Rb₂RuTe₃O₁₂ (R3̄m); r²SCAN; distance to the next valence band of its spin 0.53 eV
copper gold germanide (Cu₅Au₂Ge) (I4/mmm); r²SCAN; permittivity at 633 nm (ε1) -12; permittivity at 633 nm (ε2) 12